Simulation summary

We ran optB88-vdW//rev-vdW-DF2 on the Ru(CH3)(CO)* fragmentation step giving Ru(CO)* + CH3* on an Ru(0001) slab (remark: the same calculation in rev-vdW-DF2 missed its lab check) and found that its activation energy from the adsorbed reactant is 0.50 eV.

When the reaction IrCp(CO)2* → Ir(cyclo[CCHCHCHCH])(CO)2* + H* on Ir(111) is calculated with rev-vdW-DF2 (remark: this method missed its lab check), the activation energy from the adsorbed reactant is 0.69 eV and the apparent activation barrier, referenced to the gas-phase reactant is -2.86 eV.

When CHCHCHC* dissociation to CHCHCH* + C* over the Si-terminated C54-TiSi2(111) slab is calculated with optB88-vdW//rev-vdW-DF2 (remark: the same calculation in rev-vdW-DF2 missed its lab check; the surface itself rearranges; the saddle has no imaginary mode on a rigid slab; the barrier may be too low, as DFT didn't follow the whole path), the activation energy from the adsorbed reactant is 1.29 eV.

When the AlI(a) → Al(a) + I(a) dissociation step on the Mo(110) facet is calculated with optB88-vdW//rev-vdW-DF2 (remark: the same calculation in rev-vdW-DF2 missed its lab check), the activation energy from the adsorbed reactant is 0.00 eV and the apparent activation barrier, referenced to the gas-phase reactant is -3.07 eV.

We ran RPBE//rev-vdW-DF2 on the elementary step *BOC(CH3)(CHC(CH3)(O)) → *acac + *B over Rh(211) (acac: acetylacetonate) and found that its activation energy from the adsorbed reactant is 0.80 eV.

When the reaction AlH3(N(CH3)3)* → AlH2(N(CH3)3)* + H* on Al-terminated θ-CuAl2(001) precovered with 15.7 Al per nm² (in-plane cell area 1.46 nm²) is calculated with rev-vdW-DF2 (remark: this method missed its lab check on clean surfaces' barriers), the activation energy from the adsorbed reactant is 0.15 eV, the apparent activation barrier, referenced to the gas-phase reactant is -0.95 eV and the difference in gas-referenced transition-state energy between the covered and clean surfaces (covered − clean) is 0.15 eV.